Computed values

hexagonal Sc₂Ge₃O₉(101̄0) slab (P6₃/mcm, #193) | r2SCAN meta-GGA | H₂O adsorption energy -0.94 eV
trigonal BaGeTeO₆(112̄2) slab (P312, #149) | r2SCAN meta-GGA | H₂O adsorption energy -0.72 eV
orthorhombic BiAuO₂(010) slab (Cmcm, #63) | r2SCAN meta-GGA | H₂O adsorption energy -0.50 eV
triclinic Zr₃SnO₈(11̄0) slab (P1, #1) | r2SCAN meta-GGA (remark: with the H2O split) | H₂O adsorption energy -1.97 eV